When a Zn atom (bonded to 4 O; 3.56 Å from the defect) at an O vacancy (charge 0; the missing O was bonded to 3 In and 1 Zn; nearest metals In at 1.9 Å, Zn at 1.9 Å, In at 2.1 Å, In at 3.2 Å and Zn at 3.5 Å) in amorphous In-Ga-Zn oxide (In:Ga:Zn = 3:2:1) is calculated with r2SCAN (remark: such values missed their lab check; a learned potential made the glass; it may ionize in a larger cell), the nuclear quadrupole coupling constant C_Q of ⁶⁷Zn is -19.9 MHz and the quadrupolar asymmetry is 0.28.

When a Zn atom (bonded to 5 O; to 4 O without the defect; 3.63 Å from the defect) at an O vacancy (charge +2; the missing O was bonded to 4 Zn; nearest metals Zn at 2.1 Å, Zn at 2.4 Å, Zn at 2.5 Å, Zn at 3.1 Å and Zn at 3.2 Å) in amorphous In-Zn oxide (In:Zn = 1:5) is calculated with HSE06 on r2SCAN geometries (remark: such values missed their lab check; a learned potential made the glass; includes a lasting rearrangement of the glass), the nuclear quadrupole coupling constant C_Q of ⁶⁷Zn is 19.1 MHz.

We ran HSE06 on r2SCAN geometries on a Zn atom (bonded to 5 O; 3.31 Å from the defect) at an O vacancy holding one H (charge -1; as H on metal; the missing O was bonded to 1 In, 1 Ga and 1 Zn; nearest metals Zn at 1.5 Å, In at 2.1 Å, Ga at 2.5 Å, Zn at 3.3 Å and Zn at 3.4 Å) in a-InGaZnO (In:Ga:Zn = 5:1:3) (remark: such values missed their lab check; a learned potential made the glass; it may ionize in a larger cell; metals trap two of the electrons, and in HSE06 such forms are almost never as stable as charge +1) and found that its nuclear quadrupole coupling constant C_Q of ⁶⁷Zn is 18.6 MHz.

When a Zn atom (bonded to 4 O; 3.23 Å from the defect) at interstitial H (charge -1; as H on metal; nearest metals Zn at 1.7 Å, Zn at 1.7 Å, Ga at 2.9 Å, Zn at 3.2 Å and Zn at 3.2 Å) in non-crystalline Ga-Zn oxide of metal composition Ga:Zn = 1:5 is calculated with LAK on r2SCAN geometries (remark: such values missed their lab check; a learned potential made the glass; usually not the lowest form at this charge), the nuclear quadrupole coupling constant C_Q of ⁶⁷Zn is -17.5 MHz.

We ran HSE06 on r2SCAN geometries on a Zn atom (bonded to 4 O at 1.94 to 2.02 Å) (the lower in coupling of 2 such) in amorphous Ga-Zn oxide (Ga:Zn = 1:2) (defect-free, quenched sample 7) (remark: such values missed their lab check; a learned potential made the glass) and found that its nuclear quadrupole coupling constant C_Q of ⁶⁷Zn is -14.5 MHz.

We ran r2SCAN on a Zn atom (bonded to 4 O at 1.96 to 2.04 Å) (the higher in coupling of 2 such) in non-crystalline In-Zn oxide of metal composition In:Zn = 1:3 (defect-free, melt-quenched sample 6) (remark: such values missed their lab check; a learned potential made the glass) and found that its nuclear quadrupole coupling constant C_Q of ⁶⁷Zn is 11.5 MHz and its quadrupolar asymmetry is 0.70.

When a Zn atom (bonded to 4 O; 3.21 Å from the defect) at an O vacancy holding two H (charge +2; as one H on metal and a hydroxyl; the missing O was bonded to 2 Ga and 1 Zn; nearest metals Ga at 1.8 Å, Ga at 1.9 Å, Zn at 3.2 Å, Ga at 3.4 Å and Ga at 3.5 Å) in non-crystalline Ga-Zn oxide of metal composition Ga:Zn = 2:1 is calculated with HSE06 on r2SCAN geometries (remark: such values missed their lab check; a learned potential made the glass; the sign means little, as η is near 1), the nuclear quadrupole coupling constant C_Q of ⁶⁷Zn is 12.0 MHz.

We ran HSE06 on r2SCAN geometries on a Zn atom (bonded to 3 O and 1 H; to 4 O without the defect; 1.88 Å from the defect) at an O vacancy holding one H (charge -1; as H on metal; the missing O was bonded to 1 Ga and 2 Zn; nearest metals Ga at 1.7 Å, Zn at 2.0 Å, Zn at 2.3 Å, Zn at 2.8 Å and Ga at 3.6 Å) in non-crystalline Ga-Zn oxide of metal composition Ga:Zn = 1:1 (remark: such values missed their lab check; a learned potential made the glass; it may ionize in a larger cell; metals trap two of the electrons) and found that its nuclear quadrupole coupling constant C_Q of ⁶⁷Zn is -26.1 MHz.

We ran r2SCAN on a Zn atom (bonded to 3 O; to 4 O without the defect; 2.53 Å from the defect) at an O vacancy with one H 2.8 Å away (charge -1; as H on metal; the missing O was bonded to 2 Ga and 2 Zn; the metals nearest to the vacant site are Ga at 1.5 Å, Ga at 1.6 Å, Zn at 2.5 Å, Zn at 2.8 Å and Ga at 3.6 Å) in a-InGaZnO$_4$ (low density, 5.24 g/cc) (remark: such values missed their lab check; a learned potential made the glass; metals trap two of the electrons, and in HSE06 such forms are almost never as stable as charge +1) and found that its nuclear quadrupole coupling constant C_Q of ⁶⁷Zn is 53.4 MHz and its quadrupolar asymmetry is 0.46.

When a Zn atom (bonded to 4 O; to 5 O without the defect; 2.51 Å from the defect) at an O vacancy holding two H (charge +2; as one H on metal and a hydroxyl; the missing O was bonded to 2 In and 2 Zn; nearest metals In at 2.1 Å, In at 2.2 Å, Zn at 2.6 Å, Zn at 3.1 Å and Zn at 3.2 Å) in amorphous In-Ga-Zn oxide (In:Ga:Zn = 2:1:3) is calculated with LAK on r2SCAN geometries (remark: such values missed their lab check; a learned potential made the glass), the nuclear quadrupole coupling constant C_Q of ⁶⁷Zn is -16.1 MHz.

We ran HSE06 on r2SCAN geometries on a Zn atom (bonded to 4 O; to 5 O without the defect; 2.73 Å from the defect) at an O vacancy (charge +2; the missing O was bonded to 3 In and 1 Zn; nearest metals In at 2.3 Å, In at 2.3 Å, In at 2.6 Å, Zn at 2.7 Å and In at 3.3 Å) in non-crystalline In-Zn oxide of metal composition In:Zn = 2:1 (remark: such values missed their lab check; a learned potential made the glass; includes a lasting rearrangement of the glass) and found that its nuclear quadrupole coupling constant C_Q of ⁶⁷Zn is 30.9 MHz.

When a Zn atom (bonded to 4 O; 2.96 Å from the defect) at interstitial H (charge -1; as a hydroxyl; nearest metals Ga at 2.3 Å, Zn at 2.3 Å, Zn at 2.6 Å, Zn at 2.7 Å and Zn at 2.8 Å) in a-InGaZnO (In:Ga:Zn = 1:3:6) is calculated with r2SCAN (remark: such values missed their lab check; a learned potential made the glass; metals trap two of the electrons, and in HSE06 such forms are almost never as stable as charge +1; the sign means little, as η is near 1), the nuclear quadrupole coupling constant C_Q of ⁶⁷Zn is -14.7 MHz and the quadrupolar asymmetry is 0.94.

We ran LAK on r2SCAN geometries on a Zn atom (bonded to 4 O; 2.62 Å from the defect) at interstitial H (charge -1; as a hydroxyl; nearest metals Ga at 2.5 Å, Zn at 2.6 Å, Ga at 2.7 Å, Zn at 2.8 Å and Ga at 3.0 Å) in non-crystalline Ga-Zn oxide of metal composition Ga:Zn = 5:1 (remark: such values missed their lab check; a learned potential made the glass; metals trap two of the electrons) and found that its nuclear quadrupole coupling constant C_Q of ⁶⁷Zn is -15.8 MHz.

When a Zn atom (bonded to 3 O and 1 H; to 4 O without the defect; 1.74 Å from the defect) at an O vacancy holding one H (charge -1; as H on metal; the missing O was bonded to 1 In and 3 Zn; nearest metals Zn at 1.7 Å, Zn at 1.9 Å, Zn at 2.0 Å, In at 2.4 Å and Zn at 3.6 Å) in a-InGaZnO (In:Ga:Zn = 1:1:4) is calculated with HSE06 on r2SCAN geometries (remark: such values missed their lab check; a learned potential made the glass; it may ionize in a larger cell; metals trap two of the electrons, and in HSE06 such forms are almost never as stable as charge +1; includes a lasting rearrangement of the glass), the nuclear quadrupole coupling constant C_Q of ⁶⁷Zn is -25.0 MHz.

We ran r2SCAN on a Zn atom (bonded to 4 O; 3.94 Å from the defect) at an O vacancy holding one H (charge +1; as H on metal; the missing O was bonded to 2 In and 2 Zn; nearest metals Zn at 1.9 Å, In at 2.0 Å, Zn at 2.3 Å, In at 2.4 Å and Zn at 3.3 Å) in non-crystalline In-Zn oxide of metal composition In:Zn = 1:2 (remark: such values missed their lab check; a learned potential made the glass; the sign means little, as η is near 1) and found that its nuclear quadrupole coupling constant C_Q of ⁶⁷Zn is -11.4 MHz and its quadrupolar asymmetry is 0.91.

When a Zn atom (bonded to 4 O; 2.64 Å from the defect) at an O vacancy holding one H (charge -1; as H on metal; the missing O was bonded to 2 Ga and 1 Zn; nearest metals Ga at 1.5 Å, Ga at 1.5 Å, Zn at 2.1 Å, Zn at 3.5 Å and Zn at 3.6 Å) in a-InGaZnO (In:Ga:Zn = 1:4:1) is calculated with r2SCAN (remark: such values missed their lab check; a learned potential made the glass; metals trap two of the electrons, and in HSE06 such forms are almost never as stable as charge +1), the nuclear quadrupole coupling constant C_Q of ⁶⁷Zn is 39.8 MHz and the quadrupolar asymmetry is 0.66.

We ran r2SCAN on a Zn atom (bonded to 4 O; 2.59 Å from the defect) at interstitial H (charge -1; as a hydroxyl; nearest metals Ga at 2.4 Å, Zn at 2.6 Å, In at 3.0 Å, Ga at 3.1 Å and Ga at 3.5 Å) in amorphous In-Ga-Zn oxide (In:Ga:Zn = 1:2:1) (remark: such values missed their lab check; a learned potential made the glass; it may ionize in a larger cell; metals trap two of the electrons, and in HSE06 such forms are almost never as stable as charge +1) and found that its nuclear quadrupole coupling constant C_Q of ⁶⁷Zn is -27.1 MHz and its quadrupolar asymmetry is 0.51.

When a Zn atom (bonded to 5 O; 3.24 Å from the defect) at interstitial H (charge -1; as H on metal; nearest metals In at 1.8 Å, Ga at 2.2 Å, Zn at 2.6 Å, Zn at 2.7 Å and Ga at 2.9 Å) in a-InGaZnO (In:Ga:Zn = 5:1:6) is calculated with LAK on r2SCAN geometries (remark: such values missed their lab check; a learned potential made the glass; usually not the lowest form at this charge), the nuclear quadrupole coupling constant C_Q of ⁶⁷Zn is 13.9 MHz.

When a Zn atom (bonded to 4 O; 2.40 Å from the defect) at interstitial H (charge -1; as a hydroxyl; nearest metals Zn at 2.3 Å, Zn at 2.4 Å, In at 2.4 Å, Zn at 2.5 Å and Ga at 3.3 Å) in a-InGaZnO (In:Ga:Zn = 2:1:2) is calculated with LAK on r2SCAN geometries (remark: such values missed their lab check; a learned potential made the glass; it may ionize in a larger cell; metals trap two of the electrons, and in HSE06 such forms are almost never as stable as charge +1), the nuclear quadrupole coupling constant C_Q of ⁶⁷Zn is -17.0 MHz.

When a Zn atom (bonded to 4 O; 3.47 Å from the defect) at interstitial H (charge +1; as a hydroxyl; nearest metals Ga at 2.4 Å, Zn at 2.4 Å, Zn at 2.7 Å, In at 3.0 Å and In at 3.2 Å) in a-InGaZnO (In:Ga:Zn = 3:1:1) is calculated with HSE06 on r2SCAN geometries (remark: such values missed their lab check; a learned potential made the glass), the nuclear quadrupole coupling constant C_Q of ⁶⁷Zn is 14.5 MHz.

When a Zn atom (bonded to 4 O at 1.84 to 2.06 Å) in non-crystalline In-Zn oxide of metal composition In:Zn = 1:1 (defect-free, melt-quenched sample 5) is calculated with HSE06 on r2SCAN geometries (remark: such values missed their lab check; a learned potential made the glass), the nuclear quadrupole coupling constant C_Q of ⁶⁷Zn is -29.1 MHz.